Calculated properties

Task: estimate the HSE06+D3 result for AuCClSe (space group Cmcm) (-1.5% equibiaxial strain in (010)).
Answer: calculated band gap 2.93 eV

Q: What does r²SCAN give for Cd$_{3}$HgS$_{4}$ (space group R3m) (+3% biaxial strain in (11-20), no Poisson relaxation)?
A: The median energy of the optical transitions is 4.974 eV and the mean in-plane stress, positive in tension is 3.588 GPa.